With r²SCAN+rVV10, we obtain for orthorhombic U₂NaO₂Br₆ (Immm) a net magnetic moment μ of 0.0 Bohr magnetons per atom.

With DFT-r2SCAN, we obtain for RbIrTe2 (R-3m) a net magnetic moment μ of 0.0 Bohr magnetons per atom.

Calculations on B2 calcium telluride with r²SCAN+rVV10 yield a net magnetic moment μ of 0.0 Bohr magnetons per atom.

With DFT-PBE, we obtain for monoclinic NbHfYO₆ (Cc) a net magnetic moment μ of 0.0 Bohr magnetons per atom.